DFT results

Cu4In3GaO8 (space group P2/m), at 6 GPa; PBEsol; volume 12.4 Å³/atom
Ba2Sr2MoRuO8 (space group Amm2, no. 38), (001) biaxial strain, ε = -1%; PBE; volume 14.7 Å³/atom
Sc3InAlN5 (space group R3m, no. 160), (0001) biaxial strain, ε = +3%; PBEsol; volume 11.4 Å³/atom
SnBi2Te4 (space group I-4m2, no. 119), pressurized to 4 GPa; PET-MAD-S 1.6 (machine-learned potential); volume 32.4 Å³/atom